Computed values

According to Boltzmann equation in r²SCAN, ZnBe4Te5 in P3m1 (temperature: 300) has an avg. lattice thermal conductivity (LTC) at 300 K with the r2SCAN meta-GGA of 25.6 W/m·K, a κ_lat along the lowest-conductivity axis (T = 300 K, BTE, r²SCAN) of 13.96 W/m·K, a lattice thermal conductivity anisotropy ratio κ_max/κ_min at 300 K (BTE, r2SCAN) of 2.25, a mean relative spectral width of the phonon modes at 300 K from Boltzmann transport theory at the r²SCAN level of 0.45 % and a r2SCAN BTE coherent share of κ_lat at 300 K of 0.32 %.
At the Boltzmann equation in r²SCAN level, Cs4MgBi2 in P21/c (temperature: 300) shows an avg. lattice thermal conductivity (LTC) at 300 K with the r2SCAN meta-GGA of 0.26 W/m·K, a κ_lat along the lowest-conductivity axis (T = 300 K, BTE, r²SCAN) of 0.23 W/m·K, a lattice thermal conductivity anisotropy ratio κ_max/κ_min at 300 K (BTE, r2SCAN) of 1.26, a mean relative spectral width of the phonon modes at 300 K from Boltzmann transport theory at the r²SCAN level of 6.96 % and a r2SCAN BTE coherent share of κ_lat at 300 K of 33.56 %.
According to Boltzmann equation in r²SCAN, ZnGaON in P3m1 (temperature: 300) has an avg. lattice thermal conductivity (LTC) at 300 K with the r2SCAN meta-GGA of 70.3 W/m·K, a κ_lat along the lowest-conductivity axis (T = 300 K, BTE, r²SCAN) of 61.45 W/m·K, a lattice thermal conductivity anisotropy ratio κ_max/κ_min at 300 K (BTE, r2SCAN) of 1.22, a mean relative spectral width of the phonon modes at 300 K from Boltzmann transport theory at the r²SCAN level of 0.74 % and a r2SCAN BTE coherent share of κ_lat at 300 K of 0.09 %.
According to Boltzmann equation in r²SCAN, TaBO4 (tantalum borate) in I41/amd (temperature: 300) has an avg. lattice thermal conductivity (LTC) at 300 K with the r2SCAN meta-GGA of 46.0 W/m·K, a κ_lat along the lowest-conductivity axis (T = 300 K, BTE, r²SCAN) of 43.10 W/m·K, a lattice thermal conductivity anisotropy ratio κ_max/κ_min at 300 K (BTE, r2SCAN) of 1.20, a mean relative spectral width of the phonon modes at 300 K from Boltzmann transport theory at the r²SCAN level of 0.65 % and a r2SCAN BTE coherent share of κ_lat at 300 K of 0.98 %.
At the Boltzmann equation in r²SCAN level, RbTe2O6 in R-3m (temperature: 300) shows an avg. lattice thermal conductivity (LTC) at 300 K with the r2SCAN meta-GGA of 1.32 W/m·K, a κ_lat along the lowest-conductivity axis (T = 300 K, BTE, r²SCAN) of 1.26 W/m·K, a lattice thermal conductivity anisotropy ratio κ_max/κ_min at 300 K (BTE, r2SCAN) of 1.07, a mean phonon Γ/ω (r2SCAN, 300 K) of 7.3 % and a r2SCAN BTE coherent share of κ_lat at 300 K of 36.74 %.
According to Boltzmann equation in r²SCAN, beta-NaFeO2-type zinc germanium nitride (temperature: 300) has an avg. lattice thermal conductivity (LTC) at 300 K with the r2SCAN meta-GGA of 64.4 W/m·K, a κ_lat along the lowest-conductivity axis (T = 300 K, BTE, r²SCAN) of 62.44 W/m·K, a lattice thermal conductivity anisotropy ratio κ_max/κ_min at 300 K (BTE, r2SCAN) of 1.09, a mean relative spectral width of the phonon modes at 300 K from Boltzmann transport theory at the r²SCAN level of 0.72 % and a r2SCAN BTE coherent share of κ_lat at 300 K of 0.31 %.
According to Boltzmann equation in r²SCAN, Cu3TaTe4 in P-43m (temperature: 300) has an avg. lattice thermal conductivity (LTC) at 300 K with the r2SCAN meta-GGA of 4.4 W/m·K, a κ_lat along the lowest-conductivity axis (T = 300 K, BTE, r²SCAN) of 4.43 W/m·K, a lattice thermal conductivity anisotropy ratio κ_max/κ_min at 300 K (BTE, r2SCAN) of 1.00, a mean relative spectral width of the phonon modes at 300 K from Boltzmann transport theory at the r²SCAN level of 1.27 % and a r2SCAN BTE coherent share of κ_lat at 300 K of 0.98 %.
At the Boltzmann equation in r²SCAN level, rhombohedral gallium fluoride (temperature: 300) shows an avg. lattice thermal conductivity (LTC) at 300 K with the r2SCAN meta-GGA of 11.5 W/m·K, a κ_lat along the lowest-conductivity axis (T = 300 K, BTE, r²SCAN) of 9.72 W/m·K, a lattice thermal conductivity anisotropy ratio κ_max/κ_min at 300 K (BTE, r2SCAN) of 1.54, a mean relative spectral width of the phonon modes at 300 K from Boltzmann transport theory at the r²SCAN level of 1.92 % and a r2SCAN BTE coherent share of κ_lat at 300 K of 3.57 %.
At the Boltzmann equation in r²SCAN level, ScAlTiO5 in Pnma (temperature: 300) shows an avg. lattice thermal conductivity (LTC) at 300 K with the r2SCAN meta-GGA of 9.1 W/m·K, a κ_lat along the lowest-conductivity axis (T = 300 K, BTE, r²SCAN) of 8.69 W/m·K, a lattice thermal conductivity anisotropy ratio κ_max/κ_min at 300 K (BTE, r2SCAN) of 1.11, a mean relative spectral width of the phonon modes at 300 K from Boltzmann transport theory at the r²SCAN level of 2.30 % and a r2SCAN BTE coherent share of κ_lat at 300 K of 10.00 %.
At the Boltzmann equation in r²SCAN level, CaPdO3 in Cmcm (temperature: 300) shows an avg. lattice thermal conductivity (LTC) at 300 K with the r2SCAN meta-GGA of 24.4 W/m·K, a κ_lat along the lowest-conductivity axis (T = 300 K, BTE, r²SCAN) of 12.75 W/m·K, a lattice thermal conductivity anisotropy ratio κ_max/κ_min at 300 K (BTE, r2SCAN) of 3.12, a mean relative spectral width of the phonon modes at 300 K from Boltzmann transport theory at the r²SCAN level of 0.68 % and a r2SCAN BTE coherent share of κ_lat at 300 K of 0.88 %.
Experimentally, ZnTe (F-43m) has a thermal conductivity of 0.18 W/(cm K) (cubic, 300 K). At the Boltzmann equation in r²SCAN level, sphalerite zinc telluride (temperature: 300) shows an avg. lattice thermal conductivity (LTC) at 300 K with the r2SCAN meta-GGA of 19.1 W/m·K, a κ_lat along the lowest-conductivity axis (T = 300 K, BTE, r²SCAN) of 19.07 W/m·K, a lattice thermal conductivity anisotropy ratio κ_max/κ_min at 300 K (BTE, r2SCAN) of 1.00, a mean relative spectral width of the phonon modes at 300 K from Boltzmann transport theory at the r²SCAN level of 1.01 % and a r2SCAN BTE coherent share of κ_lat at 300 K of 0.66 %.
According to Boltzmann equation in r²SCAN, Be5SeS4 in I-4m2 (temperature: 300) has an avg. lattice thermal conductivity (LTC) at 300 K with the r2SCAN meta-GGA of 72.2 W/m·K, a κ_lat along the lowest-conductivity axis (T = 300 K, BTE, r²SCAN) of 39.43 W/m·K, a lattice thermal conductivity anisotropy ratio κ_max/κ_min at 300 K (BTE, r2SCAN) of 2.25, a mean relative spectral width of the phonon modes at 300 K from Boltzmann transport theory at the r²SCAN level of 0.31 % and a r2SCAN BTE coherent share of κ_lat at 300 K of 0.26 %.
According to Boltzmann equation in r²SCAN, TaIrSi in F-43m (temperature: 300) has an avg. lattice thermal conductivity (LTC) at 300 K with the r2SCAN meta-GGA of 49.4 W/m·K, a κ_lat along the lowest-conductivity axis (T = 300 K, BTE, r²SCAN) of 49.43 W/m·K, a lattice thermal conductivity anisotropy ratio κ_max/κ_min at 300 K (BTE, r2SCAN) of 1.00, a mean relative spectral width of the phonon modes at 300 K from Boltzmann transport theory at the r²SCAN level of 0.27 % and a r2SCAN BTE coherent share of κ_lat at 300 K of 0.39 %.
According to Boltzmann equation in r²SCAN, BeGeP2 in I-42d (temperature: 300) has an avg. lattice thermal conductivity (LTC) at 300 K with the r2SCAN meta-GGA of 67.7 W/m·K, a κ_lat along the lowest-conductivity axis (T = 300 K, BTE, r²SCAN) of 66.60 W/m·K, a lattice thermal conductivity anisotropy ratio κ_max/κ_min at 300 K (BTE, r2SCAN) of 1.05, a mean relative spectral width of the phonon modes at 300 K from Boltzmann transport theory at the r²SCAN level of 0.21 % and a r2SCAN BTE coherent share of κ_lat at 300 K of 0.37 %.
According to Boltzmann equation in r²SCAN, CrRh3O6 in R3 (temperature: 300) (remark: without scattering by spins) has an avg. lattice thermal conductivity (LTC) at 300 K with the r2SCAN meta-GGA of 55.7 W/m·K, a κ_lat along the lowest-conductivity axis (T = 300 K, BTE, r²SCAN) of 54.49 W/m·K and a lattice thermal conductivity anisotropy ratio κ_max/κ_min at 300 K (BTE, r2SCAN) of 1.07.
According to Boltzmann equation in r²SCAN, CdZnO2 in I-42d (temperature: 300) has an avg. lattice thermal conductivity (LTC) at 300 K with the r2SCAN meta-GGA of 10.7 W/m·K, a κ_lat along the lowest-conductivity axis (T = 300 K, BTE, r²SCAN) of 9.76 W/m·K, a lattice thermal conductivity anisotropy ratio κ_max/κ_min at 300 K (BTE, r2SCAN) of 1.15, a mean relative spectral width of the phonon modes at 300 K from Boltzmann transport theory at the r²SCAN level of 1.11 % and a r2SCAN BTE coherent share of κ_lat at 300 K of 2.22 %.